| crystal | space group | case | method | remark | result | observed |
|---|---|---|---|---|---|---|
| ScNb4C4 | I4/m | - | r2SCAN, with independent particles | - | film's extinction coefficient k at 365 nm 2.00; film's refractive index n at 365 nm 2.63 | - |
| CuFeGa4O8 | I-4m2 | - | r2SCAN+U | - | shear modulus 71 GPa; Young's modulus 191 GPa | - |
| GaOsO4 | I41md | - | r2SCAN | - | net magnetic moment 0.00 μB per atom | - |
| Sc2C | P-3m1 | - | r2SCAN+D4 | - | density 3.16 g/cm³; energy above competing phases 27 meV/atom; states at Fermi level 0.44 per eV per atom | - |
| FeTiO3 | Cc | - | r2SCAN+U with independent particles and r2SCAN+U's gap, where absorption reaches 1 per μm | by direct transitions alone, 0.07 eV above the indirect gap | photon energy at which absorption reaches 1 per μm 1.81 eV | - |
| kesterite-type Ag2ZnGeS4 | - | - | ensemble Monte Carlo (on r2SCAN's valleys corrected by HSE06) | - | fall of the electrons' velocity between the field of its maximum and twice that field 27 %; maximum drift velocity of electrons 1.65 10⁷ cm/s; field at which electrons reach 90% of their maximum velocity 37 kV/cm; electron mobility along the field by Monte Carlo 590 cm²/(V s); field at the electrons' peak velocity 51 kV/cm; mean energy of electrons at 20 kV/cm 0.058 eV | - |
| Fe3Co | P4/mmm | - | r2SCAN | - | largest atomic moment 2.87 μB; magnetisation 2.48 T; size of the spin polarisation at Fermi level 18 %; lead of parallel spins over the best other order 220 meV per magnetic atom | Fe3Co (phase not stated): saturation magnetisation 2.504 T (298 K) |
| YB6 | Pm-3m | - | r2SCAN | - | root-mean-square Fermi velocity 10.57 10⁵ m/s; plasma frequency along a 5.90 eV; plasma frequency along b 5.90 eV; plasma frequency along c 5.90 eV | - |
| ZnTiF6 | R-3 | - | r2SCAN | - | net magnetic moment 0.00 μB per atom | - |
| Fe2WO6 | P42/mnm | - | r2SCAN+U | without scattering by spins | lattice thermal conductivity along a at 300 K by the Boltzmann equation in r2SCAN+U 7.65 W/(m K); lattice thermal conductivity along b at 300 K by the Boltzmann equation in r2SCAN+U 7.65 W/(m K); lattice thermal conductivity along c at 300 K by the Boltzmann equation in r2SCAN+U 6.84 W/(m K); lattice thermal conductivity in its best direction at 300 K by the Boltzmann equation in r2SCAN+U 7.65 W/(m K); mean lattice thermal conductivity with one isotope of each element at 300 K by the Boltzmann equation in r2SCAN+U 7.41 W/(m K) | - |
| Nb6GeC3 | P21/m | - | r2SCAN, for the best-conducting or the mean polarisation | above a zero of ε1 at 1.08 eV that is too damped to count | energy of the lowest plasmon for the best-conducting or the mean polarisation 21.41 eV | - |
| Ba4LaO5 | I4 | - | r2SCAN+rVV10 | - | least plasma energy over polarisations 2.77 eV; ratio of the second-greatest to the greatest of the three principal plasma energies 0.89; share of sunlight that a flat surface absorbs 64 %; transmittance of daylight through a film 10 nm thick 98 %; plasmonic quality −ε1/ε2 at 633 nm 0.00; reflectance at 633 nm 1 % | - |
| α-GaGeTe | - | - | r2SCAN | - | electron-phonon coupling λ with 0.05 holes per atom in r2SCAN 0.278; logarithmic mean energy of the phonons that couple with 0.05 holes per atom in r2SCAN 12.2 meV; superconducting temperature by anisotropic theory with 0.05 holes per atom in r2SCAN 0.0 K; superconducting temperature with 0.05 holes per atom in r2SCAN 0.0 K | - |
| LaPoF | P63/mmc | (10-12) surface | r2SCAN | - | surface energy 0.57 J/m² | - |
| KTa3S6 | P-62m | wavelength: 555, thickness: 200 | PBEsol | - | redness a* -2; yellowness b* -8; chroma C* 9; share of sunlight that a flat surface absorbs 73 %; transmittance of daylight through a film 200 nm thick 28 %; width of the hyperbolic range of photon energy 0.69 eV | - |
| ordered In0.5Al0.5N | Pmc21 | - | r2SCAN | - | net magnetic moment 0.00 μB per atom | - |
| Y4GeS3 | Cmmm | - | r2SCAN, with independent particles | - | film's extinction coefficient k at 365 nm 1.38; film's refractive index n at 365 nm 2.14 | - |
| Mg3Si9B36C | R3m | - | r2SCAN | - | formation energy -0.09 eV per atom | - |
| ordered Sc0.5Al0.5N | Pmc21 | - | r2SCAN | - | static dielectric constant 11.9 | - |
| MgBeSn2P4 | I-4 | - | Boltzmann equation in r2SCAN+rVV10 | - | share of the lattice thermal conductivity that is tunnelling between modes at 300 K by the Boltzmann equation in r2SCAN 0.26 %; ratio of the best direction's lattice thermal conductivity to the worst's at 300 K by the Boltzmann equation in r2SCAN 1.05; lattice thermal conductivity in its worst direction at 300 K by the Boltzmann equation in r2SCAN 19.61 W/(m K); mean width of the phonons, as a share of their frequency, at 300 K by the Boltzmann equation in r2SCAN 0.48 %; mean lattice thermal conductivity at 300 K by the Boltzmann equation in r2SCAN 20.25 W/(m K) | - |
| BiSb7Te12 | C2/m | - | Meep, on r2SCAN+rVV10 with the gap of HSE06 | - | wire-grid extinction ratio at 193 nm 10.4 dB; wire-grid transmittance at 193 nm 23 % | - |
| Ta2Nb3Mo2 | I4mm | - | r2SCAN | - | calculated band gap 0.00 eV | - |
| ScInS3 | Cmc21 | - | HSE06 | - | net magnetic moment 0.00 μB per atom | - |
| GaAl3As4 | P-43m | - | phonons at Γ and the response to a field (r2SCAN) | - | static permittivity, as AMSET was given it 11.0; polar phonon's effective energy 44 meV | - |
| MgCdGe2As4 | I-4 | - | r2SCAN+rVV10 | - | shear modulus 30 GPa; Young's modulus 77 GPa | - |
| Fe3B2 | P4/mbm | - | PBEsol | - | mean spin polarisation of a current that phonons alone scatter 29 %; largest spin polarisation along any direction of a current that phonons alone scatter 30 %; size of the mean spin polarisation of a current that phonons alone scatter 29 %; phonon-limited resistivity at 300 K along the best direction 34.02 μΩ cm | - |
| Ba5Al9 | R-3m | (0001) surface | r2SCAN | - | surface energy 0.49 J/m² | - |
| rock-salt MgS | Fm-3m | - | r2SCAN+rVV10 | - | lattice thermal conductivity along a at 300 K by the Boltzmann equation in r2SCAN 19.05 W/(m K); lattice thermal conductivity along b at 300 K by the Boltzmann equation in r2SCAN 19.05 W/(m K); lattice thermal conductivity along c at 300 K by the Boltzmann equation in r2SCAN 19.05 W/(m K); free path beyond which half of the heat is carried at 300 K by the Boltzmann equation in r2SCAN 20.6 nm; mean lattice thermal conductivity with one isotope of each element at 300 K by the Boltzmann equation in r2SCAN 20.18 W/(m K); share of the heat-carrying phonons' scattering that is by four-phonon collisions at 300 K by the Boltzmann equation in r2SCAN 20.3 % | - |
| BiNiIO6 | P-31c | temperature: 300, mass of: Bi, mass: 45.0 | Boltzmann equation in r2SCAN+U, with Bi's mass set to 45 | without scattering by spins | mean lattice thermal conductivity at 300 K by the Boltzmann equation in r2SCAN+U, with one element's mass changed 6.43 W/(m K); lattice thermal conductivity in its best direction at 300 K by the Boltzmann equation in r2SCAN+U, with one element's mass changed 7.01 W/(m K); lattice thermal conductivity in its worst direction at 300 K by the Boltzmann equation in r2SCAN+U, with one element's mass changed 5.27 W/(m K); ratio of the best direction's lattice thermal conductivity to the worst's at 300 K by the Boltzmann equation in r2SCAN+U, with one element's mass changed 1.33; mean lattice thermal conductivity with one isotope of each element at 300 K by the Boltzmann equation in r2SCAN+U, with one element's mass changed 6.45 W/(m K); lattice thermal conductivity along a at 300 K by the Boltzmann equation in r2SCAN+U, with one element's mass changed 7.01 W/(m K) | - |
| Mg2CdO3 | P-3m1 | - | Boltzmann equation in r2SCAN | - | share of the lattice thermal conductivity that is tunnelling between modes at 300 K by the Boltzmann equation in r2SCAN 3.72 %; ratio of the best direction's lattice thermal conductivity to the worst's at 300 K by the Boltzmann equation in r2SCAN 1.46; lattice thermal conductivity in r2SCAN at 300 K in the worst direction 7.99 W/(m K); mean width of the phonons, as a share of their frequency, at 300 K by the Boltzmann equation in r2SCAN 1.88 %; mean lattice thermal conductivity at 300 K by the Boltzmann equation in r2SCAN 10.44 W/(m K) | - |
| CuS2 | Pnnm | - | r2SCAN+rVV10 | - | shear modulus 38 GPa; Young's modulus 99 GPa | - |
| Na2ZrS3 | C2/m | - | HSE06, on the structure from r2SCAN | - | electronic permittivity in HSE06 5.26 | - |